- Zn2OSe (space group I-42d), (110) surface, 5.4 Å film: PBEsol+D3(BJ) VBM depth below vacuum 5.7 eV
- Sc4Ir7Ge6 (space group Im-3m), La substituting for Sc, 1 in 8: r2SCAN-L (remark: doubtful: it includes the strain energy of another functional's geometry) substitution energy E_sub 0.6 eV